First-principles data

CsMnUS3 [Cmcm] was studied in r2SCAN+rVV10, where its shortest Mn–S bond length equals 2.35 Å, its shortest U–S bond length equals 2.77 Å and its shortest Cs–S bond length equals 3.50 Å. Ba2Pd2Au [Immm] was studied in DFT (r2SCAN), where its average interband dielectric loss factor ε″ over the 800–2500 nm band equals 19. Within hybrid DFT (HSE06), Fr2CrF5 [P4/mmm] is found to have a largest sphere-integrated Cr moment magnitude of 2.42 μ_B. Cs2KNpCl6 [R-3m] was studied in r2SCAN+rVV10 shifted to the HSE06 gap, where its static refractive index n(0) equals 1.60, its high-frequency relative permittivity equals 2.57, its optical constant n at 589 nm equals 1.62, its long-wavelength birefringence equals 0.022, its birefringence at 589 nm equals 0.027 and its Abbe number (νd) equals 43. Li5NbO5 [C2/c] was studied in DFT (r2SCAN), where its G equals 47.1 GPa, its modulus of elasticity in tension equals 119 GPa, its Poisson coefficient equals 0.26, its density ρ equals 3.05 g/cm3, its bulk modulus under hydrostatic loading equals 81.3 GPa and its Ranganathan–Ostoja-Starzewski anisotropy index equals 0.71. C13H10ClNO3S [P-1] was studied in r2SCAN+rVV10, where its bulk modulus equals 14 GPa. Within r2SCAN+U+rVV10, Co3TeO8 [R-3m] is found to have an interband ε2 at 0.5 eV of 10, an interband ε2 at 0.75 eV of 1.6, an interband ε2 at 1 eV of 0.87, an interband ε2 at 1.25 eV of 1.2, an interband ε2 at 1.5 eV of 1.1 and an interband ε2 at 2 eV of 0.68. Within r2SCAN+rVV10, BaThS3 [Pnma] is found to have an average Bader charge of Ba of 1.48 e, an average Bader charge of Th of 2.37 e and an average Bader charge of S of -1.28 e.